Relaxed structures from a DFT study of Ir on Ga's site in GaAs (F-43m)

They can include metastable forms and reference structures, such as a clean host or a free molecule. Learned potentials proposed many of the starting structures, and made any amorphous part.

A periodic cell (As128Ga127Ir, net moment 2 μB), relaxed in r2SCAN:
256
Lattice="-11.3358 11.3358 11.3358 11.3358 -11.3358 11.3358 11.3358 11.3358 -11.3358" pbc="T T T"
As 9.918 12.65 -9.919
Ga 11.339 8.552 -8.512
Ga 8.462 11.327 -8.463
As 7.082 7.09 -7.083
As 12.752 7.108 -7.094
As 9.909 9.923 -7.069
As 7.059 12.759 -7.06
Ga 5.667 5.668 -5.668
Ga 11.335 5.683 -5.676
Ga 8.496 8.501 -5.658
Ga 5.65 11.334 -5.65
Ga 8.496 14.169 -5.66
As 7.088 4.253 -4.253
As 12.75 4.259 -4.257
As 4.246 7.078 -4.247
As 9.918 7.087 -4.246
As 7.076 9.918 -4.243
As 4.238 12.757 -4.238
As 9.915 12.752 -4.244
Ga 11.335 2.838 -2.839
Ga 2.831 5.654 -2.832
Ga 8.502 5.667 -2.832
Ga 14.167 5.669 -2.833
Ga 5.661 8.497 -2.829
Ga 11.335 8.504 -2.83
Ga 2.825 11.335 -2.826
Ga 8.495 11.337 -2.829
Ga 5.66 14.177 -2.829
Ga 2.825 17.027 -2.826
As 4.24 4.229 -1.417
As 15.581 4.25 -1.416
As 9.919 4.25 -1.417
As 1.413 7.07 -1.414
As 7.077 7.077 -1.415
As 12.752 7.086 -1.415
As 4.243 9.915 -1.413
As 9.914 9.919 -1.415
As 1.412 12.758 -1.413
As 7.077 12.756 -1.414
As 4.242 15.6 -1.415
As 1.41 18.458 -1.411
Ir -0.001 0 0
Ga 5.675 0 0
Ga 11.335 0 0
Ga 16.994 0 0
Ga 2.822 2.784 -0.004
Ga 8.504 2.832 0
Ga 14.165 2.832 0.001
Ga 19.847 2.784 0.005
Ga -0.001 5.642 0
Ga 5.659 5.654 0.001
Ga 11.335 5.668 0
Ga 17.011 5.654 0
Ga 2.828 8.492 0
Ga 8.495 8.499 0.001
Ga -0.001 11.336 0
Ga 5.66 11.336 0
Ga 2.828 14.18 0.001
Ga 8.495 14.173 0
Ga -0.001 17.03 0
As 7.09 -1.416 1.42
As 12.75 -1.417 1.421
As 18.404 -1.413 1.426
As 1.415 -1.313 1.417
As 4.265 1.413 1.426
As 9.92 1.418 1.421
As 15.579 1.417 1.42
As 1.41 4.214 1.412
As 7.088 4.25 1.417
As 18.429 4.228 1.418
As 12.75 4.25 1.418
As -1.415 7.07 1.415
As 4.242 7.072 1.416
As 9.917 7.086 1.416
As 15.592 7.077 1.416
As 1.412 9.914 1.414
As 7.077 9.916 1.415
As -1.414 12.758 1.414
As 4.243 12.757 1.414
As 9.914 12.753 1.415
As 1.413 15.602 1.415
As -1.412 18.458 1.411
Ga 5.674 -2.833 2.839
Ga 11.335 -2.837 2.84
Ga 16.993 -2.835 2.839
Ga 8.505 -0.001 2.84
Ga 14.164 0.001 2.84
Ga -0.006 2.785 2.824
Ga 5.677 2.835 2.839
Ga 11.335 2.837 2.84
Ga 16.995 2.833 2.839
Ga 2.825 5.645 2.827
Ga -2.833 5.654 2.833
Ga 8.502 5.669 2.833
Ga 14.168 5.667 2.833
Ga -0.002 8.492 2.83
Ga 5.66 8.496 2.83
Ga 11.334 8.504 2.831
Ga -2.827 11.335 2.826
Ga 2.825 11.337 2.826
Ga 8.495 11.335 2.83
Ga -0.001 14.18 2.83
Ga 5.661 14.175 2.83
Ga -2.828 17.027 2.827
Ga 2.831 17.018 2.832
Ga 2.871 0.01 2.873
As -1.419 4.229 4.242
As -4.249 7.078 4.248
As 1.414 7.072 4.244
As 7.081 7.083 4.247
As 12.751 7.087 4.247
As -1.415 9.915 4.245
As 4.238 9.915 4.239
As 9.915 9.92 4.245
As -4.24 12.757 4.239
As 1.413 12.757 4.245
As 7.076 12.754 4.243
As -1.417 15.6 4.244
As 4.246 15.594 4.248
As 7.088 -4.253 4.254
As 12.75 -4.259 4.258
As 4.275 -1.423 4.276
As 9.92 -1.42 4.258
As 15.578 -1.418 4.259
As 1.425 1.413 4.267
As 7.092 1.419 4.259
As 12.749 1.42 4.258
As 4.251 4.246 4.253
As 9.919 4.259 4.258
As 15.581 4.253 4.254
Ga 5.667 -5.668 5.669
Ga 2.837 -2.833 5.675
Ga 8.505 -2.84 5.675
Ga 14.164 -2.839 5.674
Ga -0.001 0 5.677
Ga 5.684 0.003 5.685
Ga 11.335 0 5.675
Ga 2.837 2.835 5.678
Ga 8.505 2.839 5.674
Ga 14.164 2.841 5.675
Ga -5.67 5.668 5.669
Ga -0.001 5.654 5.661
Ga 5.666 5.668 5.668
Ga 11.335 5.682 5.676
Ga -2.83 8.497 5.662
Ga 2.828 8.495 5.661
Ga 8.496 8.503 5.661
Ga -5.652 11.334 5.651
Ga -0.001 11.336 5.661
Ga 5.65 11.338 5.651
Ga -2.83 14.177 5.661
Ga 2.828 14.175 5.662
Ga 8.496 14.171 5.658
As 4.252 -4.253 7.09
As 9.919 -4.264 7.093
As 1.418 -1.416 7.092
As 7.096 -1.421 7.097
As 12.749 -1.421 7.092
As 4.257 1.419 7.093
As 9.921 1.421 7.092
As 1.416 4.25 7.09
As -4.255 4.253 7.09
As 7.087 4.258 7.089
As 12.75 4.265 7.093
As -7.085 7.09 7.084
As -1.417 7.077 7.079
As 4.245 7.083 7.083
As 9.917 7.107 7.095
As -4.244 9.918 7.078
As 1.413 9.916 7.078
As 7.059 9.913 7.06
As 9.909 12.749 7.07
As -7.061 12.759 7.06
As -1.416 12.756 7.078
As 4.242 12.754 7.078
As 7.082 15.582 7.084
Ga 8.508 -5.691 8.51
Ga 5.674 -2.84 8.507
Ga 11.335 -2.844 8.507
Ga 2.838 -0.001 8.507
Ga 8.509 0.001 8.51
Ga -0.002 2.832 8.506
Ga 5.673 2.839 8.507
Ga 11.334 2.844 8.507
Ga -2.834 5.667 8.503
Ga 2.832 5.669 8.504
Ga 8.502 5.682 8.504
Ga -5.659 8.501 8.498
Ga -0.001 8.499 8.497
Ga 5.66 8.503 8.498
Ga 11.33 8.552 8.513
Ga -8.465 11.326 8.464
Ga -2.831 11.337 8.497
Ga 2.829 11.335 8.497
Ga 8.462 11.345 8.464
Ga -5.662 14.169 8.498
Ga 5.657 14.171 8.498
As 9.924 -7.122 9.925
As 7.091 -4.264 9.921
As 4.257 -1.42 9.922
As 9.921 -1.422 9.923
As 1.42 1.418 9.921
As 7.09 1.421 9.922
As -1.418 4.25 9.921
As 4.256 4.259 9.921
As 9.921 4.266 9.922
As -4.248 7.087 9.919
As 1.414 7.086 9.919
As 7.093 7.107 9.919
As -7.071 9.923 9.91
As -1.416 9.919 9.915
As 4.243 9.92 9.917
As 9.918 10.022 9.92
As -9.921 12.649 9.92
As 7.068 12.749 9.91
As -4.246 12.753 9.917
As 1.414 12.753 9.915
Ga 2.838 -2.837 11.336
Ga 8.505 -2.844 11.337
Ga -0.001 0 11.336
Ga 5.674 0 11.336
Ga 2.838 2.837 11.336
Ga 8.505 2.844 11.336
Ga -5.677 5.682 11.336
Ga -0.001 5.668 11.336
Ga 5.675 5.682 11.336
Ga -2.832 8.504 11.337
Ga 2.829 8.504 11.336
Ga -8.514 8.552 11.341
Ga 8.511 8.552 11.332
As 1.42 -1.417 12.751
As 7.09 -1.421 12.75
As 4.257 1.42 12.751
As -4.259 4.259 12.752
As 1.416 4.25 12.751
As 7.091 4.265 12.752
As -7.096 7.108 12.754
As -1.416 7.086 12.754
As 4.245 7.087 12.753
Ga 5.673 -2.839 14.165
Ga 2.838 0.001 14.166
Ga -0.001 2.832 14.167
Ga 5.674 2.841 14.165
Ga -2.834 5.669 14.169
Ga 2.831 5.667 14.169
As 4.257 -1.418 15.579
As 1.418 1.417 15.581
As -1.418 4.25 15.583
As 4.252 4.253 15.583
Ga 2.837 -2.835 16.994
Ga -0.001 0 16.995
Ga 2.837 2.833 16.997
Ga -0.001 5.654 17.012
As 1.425 -1.413 18.406
As 1.416 4.228 18.431
Ga 0.003 2.784 19.849

A periodic cell (As128Ga127Ir, charge -1, net moment 3 μB), relaxed in r2SCAN:
256
Lattice="-11.3358 11.3358 11.3358 11.3358 -11.3358 11.3358 11.3358 11.3358 -11.3358" pbc="T T T"
Ga 11.358 8.514 -8.515
Ga 8.513 11.359 -8.515
As 7.087 7.089 -7.088
As 12.754 7.08 -7.08
As 9.92 9.921 -7.098
As 7.078 12.756 -7.08
Ga 5.671 5.672 -5.672
Ga 11.339 5.666 -5.666
Ga 8.508 8.51 -5.677
Ga 14.172 8.497 -5.668
Ga 5.665 11.341 -5.666
As 7.087 4.254 -4.253
As 4.252 7.088 -4.253
As 9.919 7.087 -4.254
As 7.085 9.92 -4.254
As 12.752 4.247 -4.247
As 4.246 12.754 -4.246
Ga 5.667 2.838 -2.838
Ga 11.335 2.831 -2.831
Ga 17.012 2.826 -2.827
Ga 2.837 5.667 -2.838
Ga 8.504 5.671 -2.836
Ga 14.171 5.664 -2.831
Ga 5.67 8.504 -2.836
Ga 11.337 8.503 -2.838
Ga 2.83 11.336 -2.83
Ga 8.502 11.338 -2.838
Ga 5.664 14.173 -2.831
Ga 2.825 17.013 -2.826
As 1.387 1.388 -1.389
As 7.079 1.416 -1.416
As 12.753 1.415 -1.414
As 18.432 1.414 -1.415
As 15.589 4.249 -1.416
As 4.254 4.255 -1.42
As 9.917 4.25 -1.416
As 1.416 7.079 -1.416
As 7.088 7.088 -1.418
As 12.752 7.085 -1.417
As 4.25 9.918 -1.417
As 9.919 9.92 -1.419
As 1.414 12.755 -1.414
As 7.084 12.753 -1.417
As 4.248 15.589 -1.415
As 1.414 18.432 -1.414
Ir 0 0.001 0
Ga 5.653 -0.001 0.001
Ga 11.334 0 0.001
Ga 17.015 0 0
Ga 2.82 2.82 -0.023
Ga 8.496 2.832 -0.001
Ga 14.172 2.833 0.002
Ga -0.001 5.654 0
Ga 5.668 5.668 -0.005
Ga 11.335 5.668 0
Ga 2.832 8.497 -0.002
Ga 8.503 8.504 0
Ga -0.001 11.335 0.001
Ga 5.667 11.335 0
Ga 2.832 14.173 0.003
Ga -0.001 17.017 0.001
As 1.387 -1.389 1.388
As 7.078 -1.417 1.418
As 12.753 -1.415 1.417
As 18.432 -1.415 1.415
As 4.237 1.414 1.416
As 9.915 1.416 1.417
As 15.59 1.417 1.417
As 21.281 1.388 1.388
As 1.414 4.238 1.415
As 7.08 4.249 1.417
As 12.752 4.251 1.418
As -1.418 7.079 1.417
As 4.249 7.081 1.416
As 9.918 7.085 1.418
As 1.415 9.916 1.416
As 7.084 9.918 1.418
As -1.416 12.755 1.417
As 4.25 12.752 1.418
As 1.416 15.591 1.417
As -1.416 18.433 1.416
As 4.254 18.415 1.42
Ga 5.665 -2.839 2.839
Ga 11.334 -2.831 2.833
Ga 17.012 -2.825 2.827
Ga 2.819 -0.023 2.822
Ga 8.496 -0.002 2.834
Ga 14.172 0.003 2.834
Ga -0.024 2.82 2.821
Ga 5.657 2.826 2.827
Ga 11.333 2.832 2.833
Ga 17.003 2.839 2.838
Ga -2.84 5.667 2.838
Ga 2.825 5.658 2.826
Ga 8.498 5.664 2.832
Ga 14.166 5.671 2.836
Ga -0.003 8.497 2.833
Ga 5.665 8.498 2.831
Ga 11.333 8.503 2.838
Ga -2.832 11.336 2.832
Ga 2.831 11.334 2.832
Ga 8.503 11.333 2.838
Ga 0.002 14.173 2.834
Ga 5.67 14.167 2.837
Ga -2.827 17.013 2.827
Ga 2.837 17.004 2.839
As 12.752 -4.246 4.248
As 1.413 1.415 4.239
As 4.246 4.247 4.248
As 9.916 4.247 4.249
As 1.415 7.081 4.249
As 7.082 7.082 4.249
As 4.247 9.917 4.248
As -4.247 12.754 4.248
As -1.417 15.59 4.25
As 7.086 -4.254 4.254
As 4.254 -1.42 4.256
As 9.916 -1.417 4.252
As 15.588 -1.415 4.25
As 7.08 1.416 4.251
As 12.751 1.418 4.252
As -1.421 4.255 4.255
As 15.582 4.254 4.254
As -4.255 7.088 4.253
As 12.751 7.086 4.254
As -1.417 9.917 4.251
As 9.918 9.918 4.256
As 1.417 12.752 4.252
As 7.086 12.751 4.254
As 4.253 15.583 4.254
Ga 5.671 -5.673 5.673
Ga 11.339 -5.666 5.667
Ga 8.503 -2.837 5.672
Ga 14.171 -2.831 5.666
Ga -0.002 0 5.655
Ga 5.667 -0.005 5.67
Ga 11.334 0 5.669
Ga -2.84 2.838 5.667
Ga 2.824 2.826 5.659
Ga 8.497 2.832 5.666
Ga 14.166 2.837 5.672
Ga -5.674 5.672 5.672
Ga -0.006 5.669 5.669
Ga 5.663 5.663 5.664
Ga 11.33 5.667 5.667
Ga -2.838 8.504 5.671
Ga 2.831 8.498 5.665
Ga 8.497 8.497 5.669
Ga -5.667 11.341 5.666
Ga 0 11.335 5.669
Ga 5.666 11.33 5.667
Ga -2.832 14.172 5.666
Ga 2.836 14.167 5.672
As 7.088 -7.089 7.088
As 12.754 -7.08 7.08
As 4.252 -4.254 7.088
As 9.919 -4.254 7.087
As 1.415 -1.417 7.08
As 7.087 -1.418 7.089
As 12.751 -1.417 7.086
As -1.418 1.418 7.08
As 4.247 1.416 7.082
As 9.917 1.418 7.087
As 1.414 4.25 7.082
As 7.081 4.248 7.084
As -4.255 4.254 7.088
As 12.75 4.254 7.088
As -7.09 7.088 7.089
As -1.419 7.088 7.089
As 4.247 7.082 7.083
As 9.915 7.08 7.081
As -4.255 9.92 7.087
As 1.417 9.918 7.086
As 7.08 9.916 7.081
As -7.081 12.755 7.08
As -1.418 12.752 7.086
As 4.253 12.75 7.087
Ga 11.358 -8.515 8.514
Ga 8.509 -5.678 8.51
Ga 5.669 -2.837 8.505
Ga 11.337 -2.838 8.504
Ga 2.831 -0.002 8.498
Ga 8.502 -0.001 8.505
Ga -0.004 2.834 8.498
Ga 5.663 2.832 8.5
Ga 11.332 2.838 8.504
Ga -2.838 5.671 8.504
Ga 2.83 5.665 8.5
Ga 8.496 5.669 8.499
Ga -5.679 8.509 8.51
Ga -0.002 8.504 8.505
Ga 5.668 8.498 8.498
Ga 11.312 8.515 8.516
Ga -2.839 11.337 8.503
Ga 2.837 11.333 8.504
Ga 8.515 11.313 8.515
Ga -8.516 11.358 8.514
As 9.92 -7.098 9.92
As 7.086 -4.254 9.92
As 4.249 -1.416 9.918
As 9.919 -1.419 9.921
As 1.414 1.417 9.917
As 7.084 1.418 9.92
As 4.246 4.248 9.919
As -1.418 4.252 9.918
As 9.917 4.256 9.92
As -4.256 7.087 9.921
As 1.416 7.086 9.92
As 7.079 7.081 9.918
As -7.099 9.921 9.921
As -1.421 9.92 9.921
As 4.255 9.919 9.92
As 9.947 9.948 9.949
Ga 5.665 -5.667 11.34
Ga 2.831 -2.831 11.336
Ga 8.502 -2.838 11.338
Ga -0.001 0 11.335
Ga 5.666 0 11.336
Ga -2.833 2.832 11.336
Ga 2.83 2.832 11.335
Ga 8.502 2.838 11.335
Ga -5.668 5.666 11.341
Ga -0.001 5.669 11.336
Ga 5.665 5.667 11.333
Ga -2.84 8.503 11.339
Ga 2.836 8.504 11.335
Ga 8.514 8.515 11.314
Ga 8.514 -8.515 11.358
Ga -8.516 8.514 11.359
As 7.079 -7.081 12.755
As 4.246 -4.247 12.753
As 1.415 -1.415 12.755
As 7.084 -1.417 12.753
As -1.416 1.416 12.754
As 4.25 1.418 12.754
As -4.248 4.247 12.754
As 1.416 4.252 12.754
As 7.086 4.254 12.753
As -1.419 7.086 12.754
As 4.253 7.088 12.753
Ga 5.664 -2.831 14.172
Ga 2.832 0.002 14.174
Ga 0.001 2.833 14.173
Ga 5.67 2.837 14.168
Ga -2.833 5.665 14.173
Ga 2.836 5.672 14.168
As 4.248 -1.415 15.59
As 1.416 1.417 15.591
As -1.416 4.249 15.59
As 4.252 4.254 15.584
Ga 2.825 -2.826 17.013
Ga -0.001 -0.001 17.016
Ga -2.827 2.826 17.013
Ga 2.837 2.838 17.005
As 1.414 -1.415 18.433
As -1.416 1.414 18.433
